Calculated properties

At the r²SCAN level, Nd2MgIr2 (Immm) shows an incompressibility of 94 GPa. According to r²SCAN, SrNi2Zn (Pmma) has an incompressibility of 56 GPa. According to r²SCAN, Th6Mn23-type Y6Fe23 (Fm-3m) has an incompressibility of 117 GPa. At the r²SCAN level, Mg6Pt5Cu (P2/m) shows an incompressibility of 124 GPa. At the r²SCAN level, Hf8C3N5 (I4/mmm) shows an incompressibility of 269 GPa. According to r2SCAN+rVV10, LiZr2(AsO4)3 (R-3c) has an incompressibility of 74 GPa. At the r²SCAN level, LiSc2O (R-3m) shows an incompressibility of 54 GPa. According to r²SCAN, Y4IrCu3 (Pmm2) has an incompressibility of 80 GPa. At the r²SCAN level, ZnSnO2 (C2/m) shows an incompressibility of 48 GPa. According to r2SCAN+U, K2CoO2 (P21/c) has an incompressibility of 35 GPa. According to r²SCAN, Sr5Al10Si14O48 (P1) has an incompressibility of 78 GPa. According to r²SCAN, YSb3Te6 (P21/m) has an incompressibility of 22 GPa. At the r2SCAN+rVV10 level, HfP2O6F2 (P-3m1) shows an incompressibility of 39 GPa. At the r²SCAN level, Ta13W3 (Pm-3m) shows an incompressibility of 222 GPa. According to r²SCAN, CaBe2N2 (I4/mcm) has an incompressibility of 121 GPa. According to r2SCAN+rVV10, α-AgSbS2 (C2/c) has an incompressibility of 32 GPa. At the r²SCAN level, Sc3ZrN4 (Pm-3m) shows an incompressibility of 229 GPa. At the r²SCAN level, Ti6Re5Ir (Immm) shows an incompressibility of 245 GPa. At the r²SCAN level, Mn3Pt12In (Im-3m) shows an incompressibility of 223 GPa. According to r²SCAN, GdRhTe (P63mc) has an incompressibility of 97 GPa. According to r²SCAN, SrTmF5 (C2/c) has an incompressibility of 89 GPa. According to PBEsol, LaRhGe3 (I4mm) has an incompressibility of 109 GPa. At the r2SCAN+rVV10 level, Th4GeAs3 (Pm-3m) shows an incompressibility of 105 GPa. According to r²SCAN, YFe2 (P63/mmc) has an incompressibility of 83 GPa.